Calculated properties

1. originally bare m-ZrO2(-111) slab with 1.5 S atoms/nm² substituted on O sites, 1.33 nm² surface cell: RPBE//r2SCAN+rVV10 shift of the vacuum level from the unmodified surface (against the potential deep in the slab) 0.50 eV
2. initially clean w-ZnO(10-10) after exchanging 0.7 O per nm² for 2 Br each, 1.34 nm² surface cell: rev-vdW-DF2//r2SCAN+rVV10 shift of the vacuum level from the unmodified surface (against the potential deep in the slab) 0.22 eV
3. initially clean AlN(10-10) after adsorption of 8.6 Cl atoms per nm², 0.93 nm² surface cell: rev-vdW-DF2//r2SCAN+rVV10 (remark: a rebuilt layer, which a real surface needn't reach) shift of the vacuum level from the unmodified surface (against the potential deep in the slab) 2.09 eV
4. fluorinated α-Al2O3 (0001) slab, 15.3 bridging F per nm², 4.4 O per nm² replaced by 2 F each, 1.37 nm² surface cell: rev-vdW-DF2//r2SCAN+rVV10 (remark: a rebuilt layer, which a real surface needn't reach) shift of the vacuum level from the unmodified surface (against the potential deep in the slab) 0.90 eV
5. Si(100)-(2×1), with one H on each dimer atom, after replacing 6.8 H per nm² by I, 1.18 nm² cell: r2SCAN+rVV10 (remark: this method missed its lab check on level shifts) shift of the vacuum level from the unmodified surface (against the potential deep in the slab) 0.50 eV
6. initially clean beta-Si3N4(10-10) with 3 O substituted for 2 N at each of 6.0 × 10¹⁴ sites/cm², 1.32 nm² surface cell: r2SCAN+rVV10 (remark: the slab may be too thin) shift of the vacuum level from the unmodified surface (against the potential deep in the slab) -0.60 eV
7. a rearranged form of amorphous SiO2 with F, after adsorbing 2.8 HF per nm², 1.45 nm² cell: HSE06//r2SCAN+rVV10 (remark: a rebuilt layer, which a real surface needn't reach; one patch of a glass that a learned potential made) shift of the vacuum level from the unmodified surface (against the potential deep in the slab) -0.51 eV
8. HCl-adsorbed bixbyite In2O3(111) (3.4 HCl/nm², initially bare), 1.78 nm² surface cell: rev-vdW-DF2//r2SCAN+rVV10 shift of the vacuum level from the unmodified surface (against the potential deep in the slab) 0.46 eV
9. hydroxylated anatase TiO2(001), with 4.7 terminal OH per nm², after adsorbing 1.6 HF per nm², 1.28 nm² cell: r2SCAN+rVV10 (remark: a rebuilt layer, which a real surface needn't reach) shift of the vacuum level from the unmodified surface (against the potential deep in the slab) -0.35 eV
10. OH-terminated amorphous HfO2 (6.7 nm⁻² initially) after OH-to-Cl exchange of 6.7 nm⁻², 1.20 nm² surface cell: RPBE//r2SCAN+rVV10 (remark: a rebuilt layer, which a real surface needn't reach; one patch of a glass that a learned potential made) shift of the vacuum level from the unmodified surface (against the potential deep in the slab) 2.18 eV
11. hydroxylated rutile SnO2(110), with 4.7 terminal OH and 4.7 bridging OH per nm², after replacing 9.3 OH per nm² by Cl, 1.29 nm² cell: rev-vdW-DF2//r2SCAN+rVV10 (remark: sensitive to the slab's thickness) shift of the vacuum level from the unmodified surface (against the potential deep in the slab) 0.94 eV
12. initially bare Ge(100), with buckled dimers (p(2×2)), after adsorbing 6.3 N per nm², 1.28 nm² cell: HSE06//r2SCAN+rVV10 (remark: a rebuilt layer, which a real surface needn't reach; r2SCAN+rVV10 missed its lab check on level shifts) shift of the vacuum level from the unmodified surface (against the potential deep in the slab) -0.09 eV
13. initially bare GaN(10-10) surface at HCl coverage of 2.0 nm⁻², 0.99 nm² surface cell: HSE06//r2SCAN+rVV10 shift of the vacuum level from the unmodified surface (against the potential deep in the slab) 0.88 eV
14. initially bare α-MoO3(010), after adsorbing 3.1 HF per nm², 1.29 nm² cell: rev-vdW-DF2//r2SCAN+rVV10 (remark: the slab may be too thin) shift of the vacuum level from the unmodified surface (against the potential deep in the slab) 0.04 eV
15. initially bare MgO(100) surface at HF coverage of 11.4 nm⁻², 1.41 nm² surface cell: rev-vdW-DF2//r2SCAN+rVV10 (remark: a rebuilt layer, which a real surface needn't reach) shift of the vacuum level from the unmodified surface (against the potential deep in the slab) 0.03 eV
16. monolayer MoS2, after adsorbing 2.9 Cl per nm², 1.40 nm² cell: rev-vdW-DF2//r2SCAN+rVV10 (remark: a rebuilt layer, which a real surface needn't reach; this coverage is unstable against its neighbours, or a lower structure was missed) shift of the vacuum level from the unmodified surface (against the potential deep in the slab) 0.31 eV